DFT results

| formula | system | theory | local p-channel spin population (PAW-sphere projection) [electrons] |
|---|---|---|---|
| corundum (Al$_{2}$O$_{3}$) | C-for-Al substitution, charge 0, spin 1/2, about C3 symmetry, nucleus: O with 3 Al at 1.76 to 1.86 Å, 2.63 Å from the atom with the most spin, mean of 3 alike | HSE06 | 0.008 |
| alpha-quartz SiO$_{2}$ | Os-for-Si substitution, charge +1, spin 1/2, about C2 symmetry, nucleus: O with 1 Si at 1.67 Å and 1 Os at 1.80 Å, 1.8 Å from the atom with the most spin, mean of 2 alike | HSE06 | 0.057 |